DFT-r2SCAN run on Ag2Nb4O11 (Cc) finished: electron effective mass mn* (density of states) = 3.0 mₑ, effective density of states in the conduction band at 300 K = 1.3e+20 cm⁻³, energy difference between the first and second conduction bands = 0.04 eV, hole effective mass = 8.7 mₑ, density of states effective mass of holes = 10 mₑ, effective density of states in the valence band at 300 K = 8.5e+20 cm⁻³
DFT-r2SCAN run on Sc2MgAu3 (P4/mmm) finished: mean atomic volume = 18.8 A^3/atom